At the r²SCAN level, RbTa2S4 (Pmmn) shows a net magnetic moment μ of 0.00 μ_B/atom.
At the r²SCAN level, ReCoOs2 (Cmcm) shows a net magnetic moment μ of 0.00 μ_B/atom.
According to r2SCAN+rVV10, Mg5In4Ga4Se17 (I-4, #82) has a net magnetic moment μ of 0.00 μ_B/atom.
At the r²SCAN level, Mg15Te4Se11 (P3m1, #156) shows a net magnetic moment μ of 0.00 μ_B/atom.